{"formula": "reaction Ir(MeCp)(cod)* + O* → Ir(cyclo[C(CH2)CHCHCHCH])(cod)* + OH* on Ir(111) precovered with 5.0 O per nm²", "case": "1.61 nm² cell, cod: 1,5-cyclooctadiene", "xc": "r2SCAN+rVV10//rev-vdW-DF2", "remark": "the same calculation in rev-vdW-DF2 missed its lab check on clean surfaces' barriers", "reaction barrier referenced to the separately adsorbed reactants [eV]": 1.56}